Computed values

When the reaction Al-O + H2O → Al-OH + H-O of one molecule with one Al-O bond in amorphous phase of LaAlO3 (at one 1.76 Å bond picked for a low transition state and for a low product, with the attacked Al bonded to 4 O, and the leaving O to 2 Al and 1 La at angles of 95° and 121° to the bond) is calculated with r2SCAN on r2SCAN+rVV10 geometries (remark: the same calculation in r2SCAN+rVV10 missed its lab check on reaction energies; a learned potential made the glass; other bonds change too; the search is unsure in glasses with a metal; the attacked bond doesn't fully break; the energy may include a settling of the glass), the reaction energy (from the free gas and the empty glass, negative if favourable) is -1.41 eV.

When the reaction AlCl2* + CuCl* → AlCl3* + Cu* on Al/Cu-terminated η2-CuAl(001) (axes b < c < a) is calculated with rev-vdW-DF2 (remark: this method puts whole depositions too far uphill), the reaction energy (each species adsorbed separately) is 0.07 eV.